Ga₂Ir₄FeMn (P4/mmm, No. 123) | r²SCAN | B0 248 GPa
Sn₄AgSe₅ (I4/m, No. 87) | r2SCAN+rVV10 | B0 60 GPa
Ca₂As (I4/mmm, No. 139) | r2SCAN+rVV10 | B0 42 GPa
C₁₀H₁₂CuN₄O₄ (P2₁/c, No. 14) | r2SCAN+rVV10 | B0 18 GPa
Mg₂BaSi₂ (I4/mmm, No. 139) | r²SCAN | B0 53 GPa
ZnIrTa (Cmcm, No. 63) | r²SCAN | B0 226 GPa
Zr3ZnC2 (P63/mmc) | r²SCAN | B0 137 GPa
B₂SeS₂ (I4₁md, No. 109) | r²SCAN | B0 77 GPa
Ga₃Pt₂Sc₂Si (Cm, No. 8) | r²SCAN | B0 138 GPa
C₁₆H₁₂N₂O₅Zn (P2₁, No. 4) | r2SCAN+rVV10 | B0 14 GPa
PdZr₂As₂ (P6₃/mmc, No. 194) | r²SCAN | B0 140 GPa
InZnCoZr (F4̄3m, No. 216) | r²SCAN | B0 113 GPa
Pd₂NiTe₆ (P3̄1m, No. 162) | r2SCAN+rVV10 | B0 60 GPa
WRhCr₂O₈ (Cmmm, No. 65) | r2SCAN+U | B0 236 GPa
Bi₂Sn₂Au₃ (C2/m, No. 12) | r2SCAN+rVV10 | B0 70 GPa
Sn₃ZnPd₄Y₂ (P4̄m2, No. 115) | r²SCAN | B0 108 GPa
Ru₂TaSc (P4/mmm, No. 123) | r²SCAN | B0 218 GPa
Co₅Mg₂SiB₂ (P4/mbm, No. 127) | r²SCAN | B0 209 GPa
BaSc2Sb2 (I4/mmm) | r2SCAN+rVV10 | B0 41 GPa
BaFe2(P2O7)2 (P-1) | r2SCAN+U | B0 57 GPa
Cu₂Sr₂S₃ (C2/m, No. 12) | r²SCAN | B0 63 GPa
CeSrRb₂O₄ (P2/m, No. 10) | r²SCAN | B0 70 GPa
Fe₂SrC₂ (I4/mmm, No. 139) | r²SCAN | B0 104 GPa
YAuSe2 (Ima2) | r²SCAN | B0 52 GPa